First-principles data

rhombohedral ordered Hf0.5Ti0.5H2(11-20) slab (space group R-3m, No. 166), film 4.9 angstroms in thickness; PBE; surface formation energy 1.57 J m⁻²
AuInSn (space group R-3m), (0001) surface, 22.9 Å film; r2SCAN; surface formation energy 0.42 J m⁻²
tetragonal LuScP2(110) slab (space group P4/mmm, No. 123), film 5.4 angstroms in thickness; PBE; surface formation energy 0.75 J m⁻²
tetragonal Fe2Co3(001) slab (space group I4/mmm, No. 139), film 21.3 angstroms in thickness; PET-OMat-S (machine-learned potential); surface formation energy 2.55 J m⁻²
orthorhombic Ir2Pd3(001) slab (space group Immm, No. 71), film 20.3 angstroms in thickness; PBE (remark: doubtful: it includes the strain energy of another functional's geometry); surface formation energy 1.74 J m⁻²
tetragonal TiMoFe2(110) slab (space group P4/mmm, No. 123), film 4.2 angstroms in thickness; EAM (force field); surface formation energy 1.98 J m⁻²
orthorhombic In2GaP3(100) slab (space group Imm2, No. 44), film 8.1 angstroms in thickness; PBEsol; surface formation energy 0.70 J m⁻²
lithium fluoride(001) slab, film 22.0 angstroms in thickness; PBEsol; surface formation energy 0.35 J m⁻²; vs experimental value: LiF (Fm-3m): surface energy = 0.34 J/m² (single crystal, solid-vapour)
alpha-zirconium(0001) slab, film 10.2 angstroms in thickness; LDA (remark: doubtful: it includes the strain energy of another functional's geometry); surface formation energy 1.86 J m⁻²; vs experimental value: Zr (α (hcp), P63/mmc): mean surface energy = 1.9 J/m²
TaVP2 (space group Imm2), (100) surface, 9.6 Å film; MACE-MPA-0 (machine-learned potential); surface formation energy 2.31 J m⁻²
In2Ga2AlAs5 (space group R3m), (11-20) surface, 6.2 Å film; PBEsol; surface formation energy 0.65 J m⁻²
tetragonal lanthanum carbide(001) slab (space group I4/mmm, No. 139), film 19.6 angstroms in thickness; PBE+D3(BJ) (remark: doubtful: it includes the strain energy of another functional's geometry); surface formation energy 1.05 J m⁻²
VNbSe4 (space group P21/c), (001) surface, 8.6 Å film; r2SCAN (remark: doubtful: it includes the strain energy of another functional's geometry); surface formation energy 0.72 J m⁻²
orthorhombic ordered AlAs0.5P0.5(010) slab (space group Pmc21, No. 26), film 6.8 angstroms in thickness; PBE+D3(BJ) (remark: doubtful: it includes the strain energy of another functional's geometry); surface formation energy 0.90 J m⁻²
orthorhombic Ni3AgZn4(010) slab (space group Cmmm, No. 65), film 6.0 angstroms in thickness; PBEsol; surface formation energy 2.00 J m⁻²
monoclinic TiVSi4(001) slab (space group P2/c, No. 13), film 4.1 angstroms in thickness; PET-OMat-S (machine-learned potential); surface formation energy 2.17 J m⁻²
RuO2 (space group P42/mnm), (001) surface, 7.7 Å film; PBEsol; surface formation energy 2.03 J m⁻²
HfO2 (space group P42/nmc), (100) surface, 3.5 Å film; SevenNet-l3i5 (machine-learned potential); surface formation energy 0.86 J m⁻²
β-GaAlO3(100) slab (space group C2/m, No. 12), film 6.0 angstroms in thickness; PBEsol (remark: doubtful: it includes the strain energy of another functional's geometry); surface formation energy 0.55 J m⁻²
rhombohedral GaAlAsBi(11-20) slab (space group R3m, No. 160), film 6.3 angstroms in thickness; PBE+D4 (remark: doubtful: it includes the strain energy of another functional's geometry); surface formation energy 0.62 J m⁻²
orthorhombic zirconium cobalt trihydride(100) slab (space group Cmcm, No. 63), film 5.3 angstroms in thickness; MACE-MPA-0 (machine-learned potential); surface formation energy 1.71 J m⁻²
HfPdBi (space group I4mm), (110) surface, 7.2 Å film; PBE; surface formation energy 0.98 J m⁻²
orthorhombic ordered In0.5Al0.5Bi(010) slab (space group Amm2, No. 38), film 12.1 angstroms in thickness; PBE+D3(BJ) (remark: doubtful: it includes the strain energy of another functional's geometry); surface formation energy 0.55 J m⁻²
β-trisilicon tetranitride(0001) slab, film 7.3 angstroms in thickness; PBEsol (remark: doubtful: it includes the strain energy of another functional's geometry); surface formation energy 2.99 J m⁻²; vs experimental value: Si3N4 (phase not stated): mean surface energy = 1.8 J/m² (clean powder)
GeSe2 (space group I-42d), (110) surface, 12.8 Å film; LDA (remark: doubtful: it includes the strain energy of another functional's geometry); surface formation energy 0.59 J m⁻²
AlBN2 (space group P3m1), (11-20) surface, 4.3 Å film; r2SCAN; surface formation energy 1.57 J m⁻²
monoclinic Ir4ZnAlB4(110) slab (space group C2/m, No. 12), film 11.3 angstroms in thickness; PBEsol; surface formation energy 2.69 J m⁻²
monoclinic lanthanum lutetium oxide(010) slab (space group P21/m, No. 11), film 3.8 angstroms in thickness; PBE; surface formation energy 0.82 J m⁻²
orthorhombic ordered Ta0.5Nb0.5(010) slab (space group Cmmm, No. 65), film 9.3 angstroms in thickness; PET-OMAD-S (machine-learned potential); surface formation energy 2.31 J m⁻²
tetragonal ordered Hf0.5Ti0.5N(110) slab (space group P4/mmm, No. 123), film 8.8 angstroms in thickness; LDA (remark: doubtful: it includes the strain energy of another functional's geometry); surface formation energy 1.88 J m⁻²
trigonal platinum ditelluride(10-10) slab (space group P-3m1, No. 164), film 14.0 angstroms in thickness; PBEsol; surface formation energy 0.71 J m⁻²
low cristobalite (silicon(IV) oxide), (100)-oriented surface, film 4.9 angstroms in thickness; non-SCC DFTB (tight binding); surface formation energy 0.88 J m⁻²; vs experimental value: SiO2 (phase not stated): mean surface energy = 0.287 J/m² (surface free energy in vacuo)